DFT results

According to r2SCAN ΔSCF on r2SCAN+rVV10 geometries, an O atom (in a molecule with no bond to the surface; bonded to C; one of 6 alike) of intact adsorbed dicobalt hexacarbonyl tert-butylacetylene on amorphous SiO2 with 4.1 OH per nm² (coverage 0.69 per nm²) (remark: not checked against measurements; one small patch, and a learned potential made the glass; the surface is metastable, as it has a lower form) has a core-level O 1s binding-energy shift (relative to O bonded to C in gaseous CCTBA) of -0.55 eV, an initial-state part of the O 1s shift (relative to O bonded to C in gaseous CCTBA) of 0.04 eV and a final-state (screening) part of the O 1s shift (relative to O bonded to C in gaseous CCTBA) of -0.59 eV. At the r2SCAN ΔSCF level, an O atom (neighbours In at 2.09 Å (which has 5 O), In at 2.14 Å (4 O), In at 2.21 Å (5 O), In at 2.21 Å (6 O)) in low-density amorphous InGaZnO$_{4}$ (5.53 g/cm³) (sample 7, generated by quenching, no defect introduced) (remark: not checked against measurements; a learned potential made the glass) shows an O 1s core-level binding energy shift relative to the O average in the defect-free film of 0.01 eV.